Calculated properties

Q: What does r2SCAN+rVV10 give for monoclinic Lu$_2$RbF$_7$ (C2/m, monoclinic)?
A: The mass density is 7.36 g/cm^3, the decomposition energy ΔE$_d$ (compound minus competing phases) is 96 meV atom⁻¹ and the cohesive energy is 5.73 eV/atom.

Task: estimate the r2SCAN+rVV10 result for trigonal SnRa$_2$Cl$_6$ (P31m, trigonal).
Answer: mass density 4.96 g/cm^3, decomposition energy ΔE$_d$ (compound minus competing phases) 8 meV atom⁻¹ and cohesive energy 4.01 eV/atom

Task: estimate the DFT-r2SCAN result for orthorhombic Mg$_3$CuLuS$_5$ (Imm2, orthorhombic).
Answer: mass density 4.27 g/cm^3 and cohesive energy 4.36 eV/atom

Q: What does DFT-r2SCAN give for triclinic KSi$_3$AsS$_5$ (P1, triclinic)?
A: The mass density is 2.54 g/cm^3 and the cohesive energy is 4.01 eV/atom.